Simulation summary

Calculations on a substitutional W impurity at the Ti site (W_Ti) in ordered Hf0.5Ti0.5N (P-6m2, no. 187) (1 in 9) with GGA-PBE (remark: doubtful: it includes the strain energy of another functional's geometry) yield a substitution energy of 2.8 eV.